CaRhPtSi2 in No. 119 by r²SCAN → 11 component of the elastic stiffness tensor in Voigt notation 215 GPa, 12 component of the elastic stiffness tensor in Voigt notation 87.0 GPa, 13 component of the elastic stiffness tensor in Voigt notation 97.4 GPa, 33 component of the elastic stiffness tensor in Voigt notation 217 GPa, 44 component of the elastic stiffness tensor in Voigt notation 80.9 GPa, 66 component of the elastic stiffness tensor in Voigt notation 75.2 GPa
YHfGa6 in No. 123 by r²SCAN → interband ε2 at 3 eV 16, interband ε2 at 5 eV 8.2
LiTlCdSe3 in No. 8 by r2SCAN+rVV10 → average net Bader charge per Li atom 0.88 e, average net Bader charge per Tl atom 0.77 e, average net Bader charge per Cd atom 0.80 e, average net Bader charge per Se atom -0.81 e
CrMnFeAl in R3m by r²SCAN → absolute value of eQV_zz/h at the manganese nucleus 8.89 MHz, Mn NQR frequency ν_NQR (highest line) 2.67 MHz, electric field gradient Vzz at Fe 3.10 ×10²¹ V/m², asymmetry parameter of the electric field gradient at Fe 0.00, electric field gradient Vzz at Al 0.36 ×10²¹ V/m², asymmetry parameter of the electric field gradient at Al 0.00
Co3O3(PO4) in No. 160 by HSE → computed energy band gap 2.9 eV
Y3BiS2 in P-3m1 by r²SCAN → yttrium 4d occupation number per atom 2.1, bismuth 6s occupation number per atom 1.6, band center ε_6s − EF of occupied Bi states -11.30 eV, bismuth 6p occupation number per atom 3.8, band center ε_6p − EF of occupied Bi states -2.71 eV, sulfur 3p occupation number per atom 4.7
C5H5AuClNO in No. 2 by r2SCAN+rVV10 → hole band mass in a direction inclined at 6° to [001] 4.2 m0, hole effective mass at 8° from the normal to the bc plane 15 m0
InUBr6 in No. 12 by r2SCAN+rVV10 → me* 5.20 m0
Eu3Pt7B2 in No. 166 by r²SCAN → europium 5d occupation number per atom 1.7, band center ε_5d − EF of occupied Eu states -3.34 eV, europium 4f occupation number per atom 6.8, band center ε_4f − EF of occupied Eu states -0.24 eV, platinum 5d occupation number per atom 8.9, band center ε_5d − EF of occupied Pt states -3.74 eV
MgZnMnO4 in Imma by r2SCAN+U shifted to the HSE06 gap → energy at which direct absorption first reaches 1 per micrometre 3.64 eV, computed onset–gap separation (E_onset − E_gap) 0.67 eV, energy at which direct absorption first reaches 10 per micrometre 4.06 eV, absorption coefficient at 589 nm from direct transitions 0.00 per μm, photovoltaic efficiency limit of a 0.5 μm film from direct optical transitions 0.7 %
BaZrO3 in R-3 by r²SCAN → energy above the hull (EAH) 126 meV atom⁻¹, E_coh 6.72 eV/atom, density 5.60 g/cm3 [observed: BaZrO3 (cubic, Pm-3m): density 6.26 g/cm³ (theoretical density)]
Yb2Ge in No. 62 by r²SCAN → 11 component of the elastic stiffness tensor in Voigt notation 41.0 GPa, 12 component of the elastic stiffness tensor in Voigt notation 36.8 GPa, 13 component of the elastic stiffness tensor in Voigt notation 30.7 GPa, 22 component of the elastic stiffness tensor in Voigt notation 75.4 GPa, 23 component of the elastic stiffness tensor in Voigt notation 37.8 GPa, 33 component of the elastic stiffness tensor in Voigt notation 89.3 GPa
C16H20CoO10 in No. 2 by r2SCAN+rVV10 → computed direct gap Eg^dir 1.82 eV
ZnBeTe2 in No. 115 by HSE → computed energy band gap 2.5 eV
Sr4F9 in No. 139 by HSE → size of the largest magnetic moment inside any fluorine atomic sphere 0.73 Bohr magnetons
La2Ni4GeP3 in No. 115 by r²SCAN → interband ε2 at 0.5 eV 43, interband ε2 at 0.75 eV 32, interband ε2 at 1 eV 23, interband ε2 at 1.25 eV 18, interband ε2 at 1.5 eV 15, interband ε2 at 2 eV 15
langasite-type lanthanum gallogermanate by HSE → computed energy band gap 5.2 eV
NpB2O6 in C2 by r2SCAN+rVV10 → 46 component of the elastic stiffness tensor in Voigt notation 31.2 GPa
CuAs2Se in P3m1 by r2SCAN+rVV10 → L* (CIELAB colour) 68, a* coordinate in CIELAB color space -2, CIELAB b* 2, CIELAB chroma 3
Sc3Cu2 in No. 127 by r²SCAN → wavelength of the reflectance dip 440 nm, reflectance at the dip 33 %
GaAlO3 in No. 33 by r²SCAN → electron DOS mass mde 0.35 m0, effective density of states in the conduction band at 300 K 5.2e+18 cm⁻³, energy offset of the second conduction band from the first 1.72 eV, hole effective mass mh* 9.1 m0, mh* (DOS) 18 m0, 300 K effective density of valence-band states NV 1.8e+21 cm⁻³
Ta3Mo7 in No. 12 by r²SCAN → interband ε2 at 0.5 eV 32, interband ε2 at 0.75 eV 33, interband ε2 at 1 eV 35, interband ε2 at 1.25 eV 37, interband ε2 at 1.5 eV 34, interband ε2 at 2 eV 23
Zr5RhCu4 in P4/mmm by r²SCAN → maximum sphere-projected spin moment 0.39 Bohr magnetons
Zr4AgAuC2 in No. 38 by r²SCAN → optical dielectric constant (real part, 633 nm) 1.7, ε″(633 nm) 19